Computed values

zinc metasilicate in C2/m, [010] axis strained uniaxially by +3% by PBE0@PBE => calculated band gap 5.25 eV